| formula | symmetry | system | functional | remark | result |
|---|---|---|---|---|---|
| Σ73 (11 5 0)[001] symmetric tilt grain boundary in bcc W | - | - | DFT-r2SCAN | not checked against measurements | work of separation to the crystal's plain, relaxed faces 5.06 J/m²; work of cleaving the perfect crystal on the boundary's planes 8.11 J/m² |
| diamond cubic Si | Fd-3m | B on Si's site next to interstitial Cr, charge 0, spin 5/2, about C3v symmetry, nucleus: Si with 4 Si at 2.34 to 2.36 Å, 4.81 Å from the atom with the most spin, mean of 3 alike | DFT-HSE06 | - | net spin on the atom (in its Voronoi cell) 0.014 electrons; net s spin on the atom (in its PAW sphere) 0.002 electrons; net d spin on the atom (in its PAW sphere) 0.002 electrons |
| Ru(0001)-(2×2) with 0.25 ML of O in hcp sites | - | surface Ru atom (bonded to O and 9 Ru, and to 2 C and Ru of the adsorbate; 1.0 Å below the adsorbate-free surface's top heavy atom; one of 3 alike) beside intact adsorbed tricarbonyl(2,3-dimethylbutadiene)ruthenium, at a coverage of 0.99/nm² | r2SCAN on r2SCAN+rVV10 geometries | at best metastable, as a reacted form is lower | Bader charge of Ru (ground state) 0.35 e; Bader charge of Ru (with the core hole, counting its charge) 0.03 e |
| amorphous In-Ga oxide (In:Ga = 3:1) | - | O atom (bonded to 4 In; 2.94 Å from the defect) at an O vacancy (charge 0; the missing O was bonded to 2 In and 2 Ga; nearest metals Ga at 1.8 Å, In at 1.9 Å, Ga at 2.2 Å, In at 2.7 Å and Ga at 3.3 Å) | HSE06 on r2SCAN geometries | such values missed their lab check; a learned potential made the glass; it may ionize in a larger cell | quadrupole coupling C_Q of ¹⁷O 1.72 MHz |
| the gas-phase dissociative electron attachment e⁻ + GaMe2(GeH3) → GaMe(GeH3) + CH3⁻ | - | - | B2GP-PLYP-D3(BJ)//ωB97X-D3(BJ) | not checked against measurements | thermochemical threshold energy at 0 K 3.14 eV |
| charge-compensated Gd/Ti co-doped polar orthorhombic HfO2 (Pca2_1) with Gd on 12.5% and Ti on 6.25% of cation sites and vacancies on 3.12% of O sites | - | zero stress, single Hf26Gd4Ti2O62 SQS cell, homogeneous polarization switching with polar and spacer layers interchanged | r2SCAN+rVV10 | the polar phase is strongly distorted; 4f levels left out | volume per cation site (at the transition state) 33.89 Å³; calculated band gap (at the transition state) 3.34 eV |
| gas-phase reaction Al(CH3O)Cl2 → AlHCl2 + HCHO | - | - | rev-vdW-DF2//PBE0-D3(BJ) | not checked against measurements | reaction enthalpy at 298 K 200.3 kJ/mol |
| NH2(ads) on (CH3)3CN-precovered Mo(110) with a (CH3)3CN areal density of 2.9 × 10^14 cm⁻² | - | cell cross-section 1.75 nm^2 | rev-vdW-DF2 | this method missed its lab check on clean surfaces | formation energy (against NH3(g) and H2(g)) -1.05 eV |
| t-Hf0.5Zr0.5O2 (P42/nmc) with 9.38% N on the anion sites and 4.69% compensating O vacancies (per O site) | - | stress-free, Hf16Zr16O55N6 SQS supercell, one configuration | DFT-HSE06 | the same calculation in r2SCAN+rVV10 missed its lab check | mean static permittivity (at fixed strain) 36.5; lowest principal static permittivity (at fixed strain) 22.6; middle principal static permittivity (at fixed strain) 34.9; highest principal static permittivity (at fixed strain) 52.0 |
| bare Ir(111) | - | intact adsorbed CpH, coverage 0.98 per nm² | r2SCAN on r2SCAN+rVV10 geometries | - | work function with the adsorbate 4.59 eV |
| Al | Fm-3m, No. 225 | cleavage fracture on a (111) plane decorated with Li_Al substitutional defects, Li coverage 3.63 atoms nm⁻² or 1 per 4 primitive 1×1 cells, no net cell charge, cleavage through a 2.30 Å interlayer gap | DFT-r2SCAN | - | traction (at a rigid opening of 0.25 Å) 10.0 GPa; traction (at a rigid opening of 0.45 Å) 12.5 GPa; traction (at a rigid opening of 0.49 Å) 12.6 GPa; traction (at a rigid opening of 0.65 Å) 12.0 GPa; traction (at a rigid opening of 0.9 Å) 9.84 GPa; traction (at a rigid opening of 1.4 Å) 5.60 GPa |
| Cl interstitial in amorphous In-Zn-O (In:Zn = 5:1) | - | at a site where it rests at charge -1 as a chloride ion, with Cl bonded to Zn at 2.41 Å, Zn at 2.42 Å, In at 2.83 Å, Fermi level at the conduction band minimum, against ½Cl2 | HISS | a learned potential made the glass; not checked against measurements; one site in one model | formation energy (charge -1) -1.53 eV |
| clean cobalt (0001) surface | - | ordered monolayer of the carboxylic acid C9H18O2 (R-COOH → RCOO* + ½ H2, R = octyl), Γ = 4.76 molecules nm⁻², 1/cell | r2SCAN+rVV10 on rev-vdW-DF2 geometries | this kind of calculation missed its lab check; such changes were mostly too negative | change in work function on coating -1.70 eV |
| fluorinated (-111) facet of m-HfO2 carrying 18.3 F per square nanometre | - | reaction Hf* + 4 F* + CH4(g) → Hf vacancy + HfF3(CH3)(g) + HF(g) at a top Hf atom (originally bonded to already come out onto the surface, 6.3 Å from its site, and has 6 F), rebuilt surface geometry, in-plane cell area 1.31 nm² | RPBE//r2SCAN+rVV10 | r2SCAN+rVV10 missed its lab check on which materials etch; the surface has many rebuilt forms, and lower ones may exist; the surface is metastable, as it has a lower form | overall reaction energy per atom removed 3.24 eV |
| SiCl3 → SiCl2 + Cl (gas phase) | - | - | PBE0-D3(BJ)//ωB97X-D3(BJ) | not checked against measurements | bond dissociation energy at 0 K 2.99 eV |
| the gas-phase addition OsO4 + SiH4 → OsH(O)3(SiH3O) | - | - | transition-state theory with Eckart tunneling on r2SCAN-D4//ωB97X-D3(BJ) | not checked against measurements; may be far slower at low pressure | log10 of the rate constant in cm³ molecule⁻¹ s⁻¹ (100 °C, high-pressure limit) -30.4; log10 of the rate constant in cm³ molecule⁻¹ s⁻¹ (200 °C, high-pressure limit) -26.6; log10 of the rate constant in cm³ molecule⁻¹ s⁻¹ (300 °C, high-pressure limit) -24.0; log10 of the rate constant in cm³ molecule⁻¹ s⁻¹ (400 °C, high-pressure limit) -22.2 |
| gas-phase reaction Ta(OH)4 → Ta(OH)3 + OH | - | - | PBE0-D3(BJ) | - | Ta-O distance to the leaving ligand in the reactant 1.904 Å; total Wiberg-Mayer bond order to the leaving ligand 0.98; relaxed force constant of the bond that breaks 349 N/m; Bader charge on the leaving ligand in the reactant -0.63 e; electronic dissociation energy to unrelaxed fragments 524 kJ/mol |
| GaInO4Zn | P2/m, No. 10 | defect pair of a W dopant on an In site and a missing Ga atom (W(In)–V(Ga)), ordered cation arrangement, most stable geometry at each charge q | DD-r2SCAN | the supercell may bias an open shell's anisotropy; not checked against measurements | slope of the formation energy with tensile biaxial strain in the (001) plane (charge +2, Fermi level at the valence band top) 113 meV/%; slope of the formation energy with tensile strain under uniaxial stress along [100] (charge +2, Fermi level at the valence band top) 30 meV/% |
| CH3N(CH)CH2(ads) on RhAl(110) with Al/Rh termination | - | - | RPBE//rev-vdW-DF2 | the same calculation in rev-vdW-DF2 missed its lab check | formation energy (against CH4(g), NH3(g) and H2(g)) 4.38 eV |
| Ti–Mn pair (neutral atoms, isolated) | - | in the lowest electronic state located | scalar-relativistic r2SCAN | - | highest occupied orbital energy (1.1 Å apart) -3.09 eV; highest occupied orbital energy (1.2 Å apart) -3.15 eV; highest occupied orbital energy (1.3 Å apart) -3.29 eV; highest occupied orbital energy (1.4 Å apart) -3.47 eV; highest occupied orbital energy (1.5 Å apart) -3.10 eV; highest occupied orbital energy (1.6 Å apart) -4.00 eV |
| *SiCl2 → *SiCl + *Cl on CO*-precovered Rh(111), 7.9 CO* nm⁻² | - | cell cross-section 1.01 nm^2 | harmonic transition-state theory on rev-vdW-DF2 | this method missed its lab check on clean surfaces' barriers | log10 of the forward rate constant in s⁻¹ (200 °C) 8.3; log10 of the forward rate constant in s⁻¹ (300 °C) 9.1; log10 of the forward rate constant in s⁻¹ (400 °C) 9.7; log10 of the backward rate constant in s⁻¹ (300 °C, per site at unit coverages) 9.0 |
| α-quartz SiO2 | P3221 | interstitial H next to interstitial O, charge +1, C1 symmetry, local vibrational mode: the 3rd highest of 3, mainly a stretch of O-O, in a phonon gap | DFT-r2SCAN | its lab check passed, but had no case like this; may lie within the host's longitudinal optical band | isotope shift of the harmonic wavenumber (¹⁸O in place of ¹⁶O at the defect's O) -21.8 cm-1 |
| W single atom + V_Se(top) in free-standing InSe monolayer | - | - | RPBE on r2SCAN+rVV10 geometries | the same calculation in r2SCAN+rVV10 missed its lab check; may not be converged; the highest hop lies on one face, not in the crossing | energy relative to the free atom (at the transition state for passing through) -2.13 eV; energy relative to an adatom on the pristine sheet (at the transition state for passing through) -1.20 eV |
| gas-phase ligand exchange Ir(acac)(CO)2 + SiH(CH3)3 → IrH(CO)2 + Si(CH3)3(OC(CH3)(CHC(CH3)(O))) | - | acac: acetylacetonate | transition-state theory with Eckart tunneling on PBE0-D3(BJ)//ωB97X-D3(BJ) | not checked against measurements | log10 of the rate constant in cm³ molecule⁻¹ s⁻¹ (100 °C, high-pressure limit) -30.1; log10 of the rate constant in cm³ molecule⁻¹ s⁻¹ (200 °C, high-pressure limit) -27.0; log10 of the rate constant in cm³ molecule⁻¹ s⁻¹ (300 °C, high-pressure limit) -25.0; log10 of the rate constant in cm³ molecule⁻¹ s⁻¹ (400 °C, high-pressure limit) -23.5 |